r2SCAN+rVV10 predicts that the rhombohedral Sr2NBr(10-11)/cubic Si(100) interface has an interfacial work of separation of 1.28 J/m^2, a shortest distance across the interface of 1.73 Å and a potential step due to the interface dipole of -2.18 eV.

r2SCAN+rVV10 gives NiC4N2H8O4 in bilayer form a work of adhesion of 0.560 J/m^2, an interlayer shear stiffness of 20.4 GPa/nm and a gap between the layers' outermost nuclei of 1.24 Å.

r2SCAN+rVV10 predicts that Fm-3m Th(100) on Fm-3m Cu(100) has an interfacial work of separation of 2.93 J/m^2, a shortest distance across the interface of 3.00 Å and a ΔΦ (Th relative to Cu) of -1.13 eV.

r2SCAN+rVV10 gives the α-Ta(110)/cubic InP(110) interface (remark: this method failed a lab check: work of separation) an interfacial work of separation of 2.89 J/m^2.

r2SCAN+rVV10 gives the tetragonal InGaAs2(001) [zincblende (100)]/trigonal Te(10-10) interface an interfacial work of separation of 0.710 J/m^2, a shortest distance across the interface of 2.66 Å and a potential step due to the interface dipole of -0.303 eV.

r2SCAN+rVV10 gives R-3m RbLaO2(0001) on I-42d AgInTe2(001) an interfacial work of separation of 0.555 J/m^2, a shortest distance across the interface of 2.07 Å and a potential step due to the interface dipole of -3.90 eV.

r2SCAN+rVV10 predicts that the monoclinic SrGeO3(10-1)/rhombohedral Bi2GeTe4(0001) interface has an interfacial work of separation of 0.280 J/m^2, a shortest distance across the interface of 3.03 Å and a potential step due to the interface dipole of 0.0642 eV.

r2SCAN+rVV10 predicts that I4/mmm In(001) on Im-3m Mo(110), fit 3 has an interfacial work of separation of 2.68 J/m^2, a shortest distance across the interface of 2.81 Å and a ΔΦ (In relative to Mo) of -0.676 eV.

r2SCAN+rVV10 predicts that P21/m Zn3Mo2O9(10-2) on C2/c BiVO4(010) has an interfacial work of separation of 0.637 J/m^2, a shortest distance across the interface of 1.98 Å and a potential step due to the interface dipole of 0.413 eV.

r2SCAN+rVV10 gives Pm-3m LaCd(100) on Pm-3m BaZrO3(100) (remark: this method failed a lab check: work of separation) an interfacial work of separation of 1.99 J/m^2.

r2SCAN+rVV10 predicts that the body-centered cubic Nb(110)/orthorhombic BaSiN2(010) interface (remark: this method failed a lab check: work of separation) has an interfacial work of separation of 0.653 J/m^2.

r2SCAN+rVV10 gives the rhombohedral Ti2O3(0001)/tetragonal Ba2TiSi2O8(100) interface (remark: this method failed a lab check: work of separation) an interfacial work of separation of 1.85 J/m^2.